First-principles data

crystal & method & formation enthalpy [eV/atom] \\
\hline
double perovskite NaLa2TaO6 & DFT-r2SCAN & -3.35 \\